1. bare GaN(10-10) surface, surface Ga atom (bonded to 4 N, and to Al of the adsorbate; 1.1 Å below the adsorbate-free surface's top heavy atom) beside reacted AlEt3 (split into C2H5Al (on Ga and N) and 2 × C2H5 (on Ga)), at a coverage of 1.01/nm²: HSE06 ΔSCF on r2SCAN+rVV10 geometries (remark: its lab check passed, but had no case like this; its calibration, in a metal, may not carry over; other products may be lower) Ga 2p3/2 core-level binding energy (CLBE, from the surface's pre-adsorption vacuum level, aligned to one measured peak) 1121.73 eV
2. bare GaAs(110), surface Ga atom (bonded to 3 As, and to O of the adsorbate; 0.2 Å below the adsorbate-free surface's top heavy atom) beside the adsorbed product of the step H2O → OH* + H* (H2O dissociates at a bond to H), coverage 0.74 per nm²: HSE06 ΔSCF on r2SCAN+rVV10 geometries (remark: its lab check passed, but had no case like this; its calibration, in a metal, may not carry over; the product may have lower forms) Ga 2p3/2 core-level binding energy (CLBE, from the surface's pre-adsorption vacuum level, aligned to one measured peak) 1121.63 eV
3. bare (010)-oriented β-Ga2O3 surface, surface Ga atom (bonded to 3 O, and to Zn of the adsorbate; 0.1 Å below the adsorbate-free surface's top heavy atom) beside reacted ZnEt2 (split into C2H5Zn (on Ga and O) and C2H5 (on Ga)), at a coverage of 0.73/nm²: r2SCAN ΔSCF on r2SCAN+rVV10 geometries (remark: its lab check passed, but had no case like this; the surface is metastable, as it has a lower form; its calibration, in a metal, may not carry over; other products may be lower) Ga 2p3/2 core-level binding energy (CLBE, from the surface's pre-adsorption vacuum level, aligned to one measured peak) 1123.26 eV